DFT results

LaSeS [P4bm]
functional: hybrid DFT (HSE06)
remark: k-mesh untested
lattice thermal conductivity along the a axis at 300 K from the Boltzmann transport equation with HSE06: 1.64 W/(m K)
HSE06 phonon thermal conductivity in the b direction at 300 K from Boltzmann transport theory: 1.64 W/(m K)
BTE-predicted c-direction phonon thermal conductivity κph at 300 K in HSE06: 1.67 W/(m K)
average lattice thermal conductivity without isotope scattering at 300 K from the Boltzmann transport equation using HSE06: 1.66 W/(m K)
lattice thermal conductivity along the most conductive direction at 300 K from the Boltzmann transport equation with HSE06: 1.67 W/(m K)

V2O3F [Cmcm]
functional: hybrid DFT (HSE06)
remark: without scattering by spins
lattice thermal conductivity along the a axis at 300 K from the Boltzmann transport equation with HSE06: 21.57 W/(m K)
HSE06 phonon thermal conductivity in the b direction at 300 K from Boltzmann transport theory: 12.31 W/(m K)
BTE-predicted c-direction phonon thermal conductivity κph at 300 K in HSE06: 24.50 W/(m K)
average lattice thermal conductivity without isotope scattering at 300 K from the Boltzmann transport equation using HSE06: 19.47 W/(m K)
lattice thermal conductivity along the most conductive direction at 300 K from the Boltzmann transport equation with HSE06: 24.50 W/(m K)

IrV3O9 (iridium vanadium oxide) [C2/c]
functional: hybrid DFT (HSE06)
lattice thermal conductivity along the a axis at 300 K from the Boltzmann transport equation with HSE06: 1.52 W/(m K)
HSE06 phonon thermal conductivity in the b direction at 300 K from Boltzmann transport theory: 1.61 W/(m K)
BTE-predicted c-direction phonon thermal conductivity κph at 300 K in HSE06: 1.51 W/(m K)
HSE06 BTE mean free path Λ50 at 50% thermal conductivity accumulation at 300 K: 2.2 nm
average lattice thermal conductivity without isotope scattering at 300 K from the Boltzmann transport equation using HSE06: 1.62 W/(m K)
Γ_4ph/Γ_total of heat-carrying modes (300 K, BTE, HSE06): 45.0 %

CuBe2BS4 [P-42m]
functional: hybrid DFT (HSE06)
lattice thermal conductivity along the a axis at 300 K from the Boltzmann transport equation with HSE06: 20.76 W/(m K)
HSE06 phonon thermal conductivity in the b direction at 300 K from Boltzmann transport theory: 20.76 W/(m K)
BTE-predicted c-direction phonon thermal conductivity κph at 300 K in HSE06: 21.14 W/(m K)
HSE06 BTE mean free path Λ50 at 50% thermal conductivity accumulation at 300 K: 147.1 nm
average lattice thermal conductivity without isotope scattering at 300 K from the Boltzmann transport equation using HSE06: 21.59 W/(m K)
Γ_4ph/Γ_total of heat-carrying modes (300 K, BTE, HSE06): 6.0 %